* LiCuO2 [P21/c]: r2SCAN+U, with faces that a learned potential relaxed and DFT didn't formation energy of a 5 nm nanoparticle from MLIP-relaxed slabs (no DFT relaxation) -1.152 eV per atom
* Bi2O2SeCl [P4/nmm]: r2SCAN+rVV10 calculated band gap 0.0 eV
* Tl2ThTe3 [Pnma], (100) facet: r2SCAN+rVV10 valence band maximum below the vacuum level 4.5 eV
* PtSn [Pm-3m]: r2SCAN+rVV10 magnetic moment 0.0 Bohr magnetons per atom
* KSrSiTe3 [P21/c]: r2SCAN meta-GGA ρ_calc 3.92 g/cm3, ΔE vs. competing phases 7 meV atom⁻¹, E_coh 3.46 eV per atom
* Ti8C2N5 [P41212], copper dissolved at low concentration: r2SCAN meta-GGA enthalpy of dissolution per Cu atom 2.99 eV, solution energy of Cu referenced to its chemical potential at saturation 2.99 eV, misfit volume of Cu -0.2 Å3, solution enthalpy difference (at saturation minus from the element) 0.00 eV
* ZnNiF6 [R-3]: HSEsol cell volume per atom 11 Å3/atom
* ordered Mg0.75Zn0.25O [P63mc], (21-30) facet: r2SCAN meta-GGA surface formation energy 1.4 J m-2
* PbGa2S4 [Fddd]: r2SCAN+rVV10 magnetic moment 0.0 Bohr magnetons per atom
* CsAlAs2SeS4 [P1]: r2SCAN meta-GGA incompressibility 16 GPa
* silver aluminum sulfide [P-4m2], (112) facet: r2SCAN+rVV10 surface formation energy 0.7 J m-2
* SrHfP2 [R-3m]: r2SCAN meta-GGA calculated band gap 0.0 eV
* Y3Co7Au2 [Pmma]: r2SCAN meta-GGA ρ_calc 9.04 g/cm3, ΔE vs. competing phases 50 meV atom⁻¹, E_coh 4.68 eV per atom, D(EF) 0.69 per eV per atom
* rutile GeO2 [P42/mnm]: r2SCAN+rVV10 me* 0.27 m0
* Na6Sc3Sb5Se15 [Cm], no spin: r2SCAN+rVV10 cell volume per atom 25 Å3/atom
* Ra2Ba2O(O2)3 [P4/nmm], (001) facet: r2SCAN meta-GGA (remark: about 0.6 eV less on a face of like energy) VBM depth below vacuum (semi-local functional) 3.61 eV, semi-local DFT electron affinity (EA) 1.37 eV
* ZrTiFeNiSb2 [R3m]: r2SCAN+rVV10 incompressibility 148 GPa
* Ti28N33 [Fmmm]: r2SCAN meta-GGA ρ_calc 4.90 g/cm3, ΔE vs. competing phases 40 meV atom⁻¹, E_coh 6.53 eV per atom, D(EF) 0.21 per eV per atom
* Cs3Zn3BiP2 [Cmcm]: LAK ΔHf -0.5 eV per atom
* tin diselenide [Fd-3m]: HSE06 hybrid DFT calculated minimum direct energy gap 1.16 eV, calculated band gap with SOC 0.92 eV; vs measured: SnSe2 (CdI2 type, P-3m1): smallest direct gap = 1.62 eV (single crystal, 300 K, forbidden direct transitions, optical absorption edge); SnSe2 (phase not stated): band gap = 1.0 eV (single crystal, indirect, forbidden transitions, optical absorption)
* ordered PbZr0.5Ti0.5O3 [I4mm], neutral missing oxygen atom (v_O), oxygen-rich environment: r2SCAN meta-GGA defect formation enthalpy ΔHf 5.2 eV
* Y6Pt7Cu [R-3], (4-3-11) facet: r2SCAN meta-GGA E_vac − EF 3.4 eV
* Bi3InS6 [P21/m]: DD-r2SCANH with spin-orbit coupling energy by which the lowest direct gap exceeds the band gap with the DD-r2SCANH functional 0.08 eV
* Ca7La16ZnSn8O48 [P-1]: HSE06 hybrid DFT ρ_calc 6.26 g/cm3